DFT results

[HSE06] stannite ZnCu₂GeS₄, carbon on the zinc site (C_{Zn}), site fraction 1/5: substitution energy = 7.6 eV
[HSE06] AlNiCoFe (space group F-43m, #216), iridium on the cobalt site (Ir_{Co}), site fraction 1/8 (remark: doubtful: it includes the strain energy of another functional's geometry): substitution energy = -0.4 eV
[vdW-DF-cx] Zr₅CSb₃ (space group P6₃/mcm, #193), titanium on the zirconium site (Ti_{Zr}) (17-fold site), site fraction 1/20 (remark: doubtful: it includes the strain energy of another functional's geometry): substitution energy = 0.7 eV
[PBEsol] Mo2Ga2C (space group P63/mmc), Al substituting for Mo, 1 in 16 (remark: doubtful): substitution energy = 1.0 eV
[BEEF-vdW] β-TiAl₂O₅ (space group Cmcm, #63), ruthenium on the aluminum site (Ru_{Al}), site fraction 1/12 (remark: doubtful: it includes the strain energy of another functional's geometry): substitution energy = 6.8 eV
[PBEsol] 5H-AlCaSi, arsenic on the silicon site (As_{Si}) (site 3 of 3), site fraction 1/20 (remark: doubtful): substitution energy = -0.5 eV
[PBEsol] Cu₃Ag₂ (space group P4₂/m, #84), manganese on the copper site (Mn_{Cu}) (next to 6 Ag and 6 Cu), site fraction 1/18: substitution energy = 0.6 eV
[PBEsol] chalcopyrite-type ZnSiP₂, antimony on the zinc site (Sb_{Zn}), site fraction 1/10: substitution energy = 3.3 eV
[SevenNet-l3i5 (machine-learned potential)] MgY2Rh4P3 (space group C222), As substituting for P (8-fold site), 1 in 9: substitution energy = 0.0 eV
[r²SCAN] thortveitite-type In₂Si₂O₇, rhodium on the silicon site (Rh_{Si}), site fraction 1/6: substitution energy = 8.7 eV
[PBEsol] SnZnCa (space group F-43m, #216), cadmium on the tin site (Cd_{Sn}), site fraction 1/8: substitution energy = 1.2 eV
[PET-OMAD-S (machine-learned potential)] TiSi₂ (space group C2/c, #15), tantalum on the titanium site (Ta_{Ti}), site fraction 1/10: substitution energy = 0.7 eV
[LDA] CaZnGe (space group P63/mmc), Cu substituting for Zn, 1 in 8: substitution energy = 0.2 eV
[PBEsol] Pd₃CaSi₂ (space group Imm2, #44), hafnium on the calcium site (Hf_{Ca}) (site 2 of 2), site fraction 1/6: substitution energy = 1.6 eV
[PBEsol] Mg3Y4Sn (space group R-3m), Ag substituting for Mg (next to 3 Mg, 3 Sn and 8 Y), 1 in 12: substitution energy = -0.3 eV
[vdW-DF-C09] RhIrLa₂Mg₄ (space group Amm2, #38), calcium on the magnesium site (Ca_{Mg}) (next to 2 Ir, 5 La, 4 Mg and 1 Rh), site fraction 1/12 (remark: doubtful: it includes the strain energy of another functional's geometry): substitution energy = 0.3 eV
[r²SCAN] Al₂CuO₄ (space group I4₁/amd, #141), gold on the copper site (Au_{Cu}), site fraction 1/4 (remark: doubtful: the run may have ended in a false, metastable or unconverged electronic or spin state): substitution energy = 3.5 eV
[HSE06] GaAlS3 (space group R32), Se substituting for S (site 1 of 2), 1 in 24: substitution energy = 0.4 eV
[LDA] Ga₄P₃As (space group P222₁, #17), tellurium on the arsenic site (Te_{As}), site fraction 1/4 (remark: doubtful: it includes the strain energy of another functional's geometry): substitution energy = 1.1 eV
[HSE06] CuGe₂As₃ (space group Cc, #9), silicon on the germanium site (Si_{Ge}) (site 1 of 2), site fraction 1/12 (remark: doubtful: the cell isn't fully relaxed): substitution energy = -0.1 eV
[PBEsol] double perovskite TaAlSr₂O₆ (space group Fm-3m, #225), bismuth on the tantalum site (Bi_{Ta}), site fraction 1/4: substitution energy = 8.4 eV
[optB88-vdW] orthorhombic BeSiN₂, niobium on the silicon site (Nb_{Si}), site fraction 1/8 (remark: doubtful: it includes the strain energy of another functional's geometry): substitution energy = 3.7 eV
[PBEsol] Pd₂PtSrAs (space group C2/m, #12), lanthanum on the strontium site (La_{Sr}), site fraction 1/6: substitution energy = -1.0 eV
[PET-OMat-S (machine-learned potential)] Sc4AsSb3 (space group Cmmm), Se substituting for As, 1 in 4: substitution energy = -0.8 eV